- ordered Ba3As0.5P1.5 [R3, No. 146]: r2SCAN+rVV10 C15 0.3 GPa